Compound; Space group; Functional; Result
RbMoO3F; #11; DFT (r2SCAN); "density 4.00 g/cm³; energy above competing phases 18 meV/atom; cohesive energy 5.04 eV/atom"
BaNi2Ge2; #139; r²SCAN+rVV10; "density 6.66 g/cm³; energy above competing phases 30 meV/atom; cohesive energy 4.53 eV/atom; states at Fermi level 0.53 per eV per atom"
Li2CuSiP; #25; DFT (r2SCAN); "density 2.59 g/cm³; energy above competing phases 566 meV/atom; cohesive energy 2.96 eV/atom; states at Fermi level 0.55 per eV per atom"
Tl2BaS2; R-3m; DFT (r2SCAN); "density 6.32 g/cm³; energy above competing phases 0 meV/atom; cohesive energy 3.66 eV/atom"